Calculated properties

When the gas-phase reaction Co(OAc)2 → Co(OAc) + OAc is calculated with CCSD(T)//PBE0-D3(BJ) (remark: not checked against measurements; the program warned about an electronic state), the bond dissociation enthalpy at 298 K is 517.6 kJ/mol.
When the reaction W((CH3)3CN)2(N(CH3)2)2(g) + 2 SiCl4(g) + 5 H2(g) → WSi2(s) + 2 CH3C(CH2)CH3(g) + 2 CH3NCH2(g) + 8 HCl(g) + 2 NH3(g) is calculated with RPBE//rev-vdW-DF2 (remark: this method missed its lab check, putting depositions too far uphill), the electronic energy change of the reaction, ΔE is 5.96 eV, the Gibbs reaction energy at 200 °C, all gases at 1 bar each is 1.08 eV, the Gibbs reaction energy at 300 °C, all gases at 1 bar each is 0.09 eV and the Gibbs reaction energy at 400 °C, all gases at 1 bar each is -0.88 eV.
When an In atom (bonded to 6 O; 3.18 Å from the defect) at an O vacancy with one H 3.9 Å away (charge -1; as H on metal; the missing O was bonded to 1 In, 2 Ga and 1 Zn; the metals nearest to the vacant site are Ga at 1.8 Å, In at 2.0 Å, In at 2.2 Å, Zn at 2.5 Å and In at 3.2 Å) in amorphous mixed oxide of indium, gallium and zinc in the atomic proportions 1:2:1 is calculated with r2SCAN (remark: such values missed their lab check, which had only other elements; a learned potential made the glass; the structure isn't a minimum in HSE06; metals trap two of the electrons, and in HSE06 such forms are almost never as stable as charge +1), the ¹¹⁵In NMR quadrupolar coupling parameter C_Q is -264 MHz and the ηQ is 0.88.
When Sn diffusion by exchange with a vacancy in hexagonal dipalladium silicide in P-62m, No. 189 (substitutional on the Pd site, paired with V_Pd) is calculated with r2SCAN, the Bader charge on Sn at the saddle point is 0.63 e, the μ(Sn) at the transition state is 0 μ_B, the relaxation volume at the saddle point is 13.9 Å³, the shortest Sn–Pd separation in the transition-state geometry is 2.68 Å and the shortest Sn–Si separation in the transition-state geometry is 2.79 Å.
We ran r2SCAN+rVV10 on rev-vdW-DF2 geometries on an ordered monolayer of the carboxylic acid C8H8O2 (R-COOH → RCOO* + ½ H2, R = benzyl) on bare Ta(110) (5.21 molecules per nm², 2 per cell) (remark: this kind of calculation missed its lab check; such changes were mostly too negative; a carboxylate has bent over, and binds through its carbon too) and found that its work function shift ΔΦ on coating is -1.26 eV.
When an Al atom (bonded to 5 O at 1.79 to 2.12 Å; bonded to the added O; 2.7 Å into the amorphous Al2O3 from the interface) at interstitial O (charge 0; 2.9 Å into the amorphous Al2O3 from the interface) in a stack of a-Al2O3/a-InGa3Zn2O8 stack is calculated with HSE06 ΔSCF (remark: atoms' shifts narrowly missed their lab check; one small model of the interface; includes a wider rearrangement of the stack; the frozen core made Al's shifts 12% off in test molecules), the core-level shift (CLS) of Al 2p from its mean binding energy inside the pristine (defect-free) amorphous Al2O3 is -0.07 eV.
When tetragonal Fe-doped BaTiO3 with the Fe_Ti–V_O pair sitting at its 180° (100) domain wall (a and b fixed to the SrTiO3 lattice, charge state +1, defect pair at (0.5, 0.5, 0.5) and (0.5, 0, 0.5) in the nonpolar parent cell, wall area 65 Å² per pair, wall kept planar during motion) is calculated with PBEsol on r2SCAN+rVV10 geometries (remark: not checked against measurements; sensitive to the k-mesh; uncorrected for its images' field, which can attract the wall), the activation energy for the domain wall to step through the defect (easier direction) is 0.209 eV, the activation energy for the domain wall to step through the defect (harder direction) is 0.209 eV, the overall energy barrier for the domain wall to pass the defect, easier direction is 0.313 eV and the overall migration barrier of the domain wall past the defect in the harder direction is 0.314 eV.
We ran r2SCAN on HSE06 geometries on a pair made of F incorporated on the O sublattice and Sc incorporated on the Mg sublattice (FO–ScMg) in B1 magnesium monoxide (charge +1, spin 1/2, about C2v symmetry, nucleus: Mg with 6 O at 2.10 to 2.13 Å, 2.97 Å from the atom with the most spin, mean of 2 alike) (remark: the isotropic part lacks core polarization) and found that its isotropic HFCC of magnesium-25 is 0.41 MHz and its axial component b of the ²⁵Mg hyperfine tensor (A∥ = A_iso + 2b) is -0.20 MHz.
We ran optB88-vdW//rev-vdW-DF2 on the surface reaction SiHCl3_ad → SiHCl2_ad + Cl_ad on Si-terminated CoSi2(111) in the presence of 5.4 coadsorbed Co per nm² (1.12 nm² surface supercell) (remark: the same calculation in rev-vdW-DF2 missed its lab check on clean surfaces' barriers; it may split as it lands; the program warned about an electronic state; DFT didn't follow the whole path) and found that its activation energy (Ea) relative to the adsorbed reactant state is 0.28 eV.
When Bi on Al's site in Al4Sb3As in P-43m (an ordered alloy) is calculated with HSE06 (remark: spin-orbit coupling matters here, and is left out; a charge may not be stable), the transition level ε(+2/+1) measured from the VBM is 0.14 eV and the transition level ε(+2/+1) measured down from the CBM is 1.29 eV.
We ran r2SCAN+rVV10//rev-vdW-DF2 on the reaction Ni(CH3N(CH3)CH2CHN(CH3)CH3)Cl2* → NiCl2* + CH3N(CH3)CH2CHN(CH3)CH3* on Al/Ni-terminated NiAl(110) (remark: the same calculation in rev-vdW-DF2 missed its lab check) and found that its activation energy (Ea) relative to the adsorbed reactant state is 0.52 eV.
When one selenium atom on free-standing monolayer hexagonal BN with a four-atom pore made by removing one B and its three neighbours is calculated with transition-state theory on RPBE-D3(0) on r2SCAN+rVV10 geometries (remark: not checked against measurements; bonds of the sheet break open; only between two bound sites, not for getting free; leaving the opening costs more; rough, by a factor of ten or more; no tunnelling), the decimal logarithm of the 25 °C crossing rate in s⁻¹ over the through-sheet barrier from the as-landed state is -10.5 and the decimal logarithm of the 400 °C crossing rate in s⁻¹ over the through-sheet barrier from the as-landed state is 2.2.
When a C atom (in C13H17HfO; bonded to 3 H and C; one of 2 alike) of reacted Hf(MeCp)2Me(OMe) (split into C13H17HfO (on O) and CH3 (on Cu)) on bare Cu2O(111) (coverage 0.81 per nm²) is calculated with r2SCAN ΔSCF on r2SCAN+rVV10 geometries (remark: its lab check passed, but had no case like this; another termination may be more stable; the surface is metastable, as it has a lower form; includes a rearrangement of the slab; other products may be lower), the BE(C 1s) relative to E_vac of the surface prior to adsorption (single-line experimental calibration) is 290.16 eV.
We ran PBEsol ΔSCF on HSE06 geometries on a Zn atom (bonded to 4 O at 1.88 to 2.02 Å; 1.5 Å from the defect's centre; 2.3 Å into the amorphous In3GaZn2O8 from the interface) at an In vacancy with added H (charge -2; 2.3 Å into the amorphous In3GaZn2O8 from the interface) in a stack of amorphous Al2O3 on amorphous In3GaZn2O8 (remark: atoms' shifts narrowly missed their lab check; one small model of the interface; includes a wider rearrangement of the stack; atoms move off their sites) and found that its Zn 2p chemical shift relative to the same atom in the absence of the defect is -0.49 eV, its initial-state part of the defect-induced Zn 2p BE shift (same atom, with vs. without the defect) is -0.42 eV and its final-state (screening) contribution to the Zn 2p binding energy shift relative to the same atom in the defect-free structure is -0.07 eV.
When interstitial C in α-Al2O3 in R-3c (charge -2, no free-carrier scattering, 1e20 defects/cm³, averaged over directions) is calculated with PBEsol (partly with r2SCAN force constants) + T-matrix and Boltzmann transport (remark: the same calculation in r2SCAN missed its lab check on dopants that give free carriers; the defect's scattering is probably a little low), the decrease in the lattice contribution to the thermal conductivity at 300 K is 30 % and the defect-induced thermal resistivity at 300 K is 12 m K/kW.
We ran PBEsol (partly with r2SCAN force constants) + T-matrix and Boltzmann transport on Ag incorporated on the Si sublattice (AgSi) in 4H-carborundum in P63mc, No. 186 (hexagonal Si position in the 4H lattice, charge q = -1, 2 unpaired e⁻, free-carrier scattering omitted, defects at 1E20/cm3, directional avg.) (remark: the same calculation in r2SCAN missed its lab check on dopants that give free carriers; the defect's scattering is probably a little low; leaves out scattering by the defect's spin or reorientation; may not be converged in the phonon mesh; rough, as its electronic state depends on the k-points; the force constants are rough; sensitive to a small gap between the defect's levels) and found that its phonon thermal conductivity at 300 K with mean free paths limited to 20 nm by boundary scattering is 21.2 W/m·K, its phonon thermal conductivity at 300 K with mean free paths limited to 100 nm by boundary scattering is 38.3 W/m·K and its phonon thermal conductivity at 300 K with mean free paths limited to 1000 nm by boundary scattering is 56.0 W/m·K.